Compound & Space group & Case & Functional & Remark & Result & lab value \\
\hline
Zr2Fe3Al & P63/mmc & (0001) surface & r2SCAN meta-GGA & - & E$_{ad}$ of F using r²SCAN -1.852 eV & - \\
Ti$_{4}$ZnN$_{3}$ & P6$_{3}$/mmc & single nickel impurity atom & r2SCAN meta-GGA & - & dilute heat of solution of Ni 0.52 eV; enthalpy of solution of Ni at saturation 1.46 eV; Ni impurity relaxation volume Ω$_{rel}$ -4.0 Å^3 & - \\
SrNi$_{2}$As$_{2}$O$_{8}$ (112) & I4$_{1}$cd & - & r²SCAN+U & perhaps lowered by a distortion & surface energy σ 1.11 J/m² & - \\
Ag8Zn16Al7BO32 & I-42m & - & r²SCANh & - & formation energy per atom -1.82 eV per atom & - \\
IrK$_{4}$O$_{5}$ & I4 & - & r2SCAN meta-GGA & - & mass per unit volume 4.09 g/cm3; formation energy with respect to competing phases 22 meV atom⁻¹; E$_{coh}$ 3.82 eV per atom & - \\
ZnNdAsO & R$\bar{3}$m & - & r2SCAN meta-GGA & 4f moments left out & magnetic moment 0.00 μB/atom & - \\
TaMo2O6 & P42nm & - & r²SCAN+U & - & magnetic moment 0.00 μB/atom & - \\
RhBe$_{35}$O$_{36}$ & P3m1 & - & r2SCAN meta-GGA & - & incompressibility 220 GPa & - \\
Cu$_{2}$MnAs$_{2}$O$_{8}$ & P$\bar{1}$ & - & r²SCAN+U & - & mass per unit volume 4.87 g/cm3; formation energy with respect to competing phases 32 meV atom⁻¹ & - \\
OsY$_{2}$C$_{2}$ (010) & Pnma & - & r²SCAN+rVV10 & - & vacuum work function 3.53 eV & - \\
InBa$_{2}$O$_{4}$ & I4/mmm & - & r²SCAN+rVV10 & - & rigidity modulus 46 GPa; Young's modulus E 119 GPa & - \\
CuBi$_{2}$O$_{4}$ & P4/ncc & - & r²SCAN+rVV10 & - & mass per unit volume 8.78 g/cm3; formation energy with respect to competing phases -25 meV atom⁻¹; E$_{coh}$ 4.16 eV per atom & density = 8.64 g/cm³ (kusachiite, X-ray density) \\
ZnCu$_{2}$SiTeSe$_{3}$ & Cm & substitutional Pd impurity at the Cu site & the study of a defect (r²SCAN, against HSE06's band edges) & - & ΔE$_{f}$ of the defect at midgap under optimal growth conditions for its formation 1.60 eV & - \\
ordered Ge$_{0.25}$Si$_{0.75}$ & P$\bar{4}$m2 & S interstitial & the study of a defect (r²SCAN, against HSE06's band edges) & - & ΔE$_{f}$ of the defect at midgap under optimal growth conditions for its formation 2.79 eV; formation energy of the interstitial with the Fermi level at midgap, referenced to the pure element 1.65 eV & - \\
GaTiGe & Cmcm & neutral Ti vacancy defect, titanium chemical potential at its upper limit & r2SCAN meta-GGA & - & defect formation energy 2.52 eV & - \\
Ti2Rh6B & Fm-3m & - & r2SCAN meta-GGA & - & theoretical energy band gap 0.00 eV & - \\